First-principles data

amorphous In-Ga oxide (In:Ga = 1:5), O atom (bonded to 3 Ga; 2.96 Å from the defect) at an O vacancy holding one H (charge -1; as H on metal; the missing O was bonded to 1 In and 2 Ga; nearest metals Ga at 1.6 Å, In at 1.7 Å, Ga at 2.2 Å, Ga at 3.3 Å and In at 3.4 Å)
functional: DFT-r2SCAN
remark: not checked against measurements; a learned potential made the glass; metals trap two of the electrons, and in HSE06 such forms are almost never as stable as charge +1; includes a lasting rearrangement of the glass; without the cell's charged background, about 0.2 eV higher per unit of positive charge; with the core hole its sign may differ
ΔEB(O 1s, initial state) with respect to the pristine-film O average: 0.42 eV
initial-state O 1s core-level binding energy shift relative to the same atom in the defect-free structure: 0.26 eV